V6CN2 (space group P-31m)
functional: SevenNet-0 (machine-learned potential)
formation energy per atom: -0.85 eV per atom

Mg4SO3 (space group Amm2, No. 38)
functional: DSH
theoretical band gap: 4.27 eV

AlAu2Pd2 (space group I4/mmm, No. 139)
functional: PET-OMAD-S (machine-learned potential)
formation energy per atom: -0.50 eV per atom

HgZn7S6Te2 (space group P3m1), +1% biaxial strain in the (0001) plane
functional: Stillinger-Weber (force field)
mean atomic volume: 23.0 Å³ per atom